SiH3Cl on Si-terminated tetragonal WSi2(112) with 9.6 CO nm⁻² preadsorbed, cell cross-section 1.24 nm^2 by rev-vdW-DF2 (remark: the surface itself rearranges; the layer rearranges into a lower form than its reference; an adsorbed state may be short-lived; the layer has a lower arrangement that the search missed; the search may have missed a lower arrangement of the layer; may include a further rebuilding of the surface; the layer is metastable) -> longest Si-H bond length within the adsorbate 1.50 Å, Si-Cl bond length within the adsorbate 2.07 Å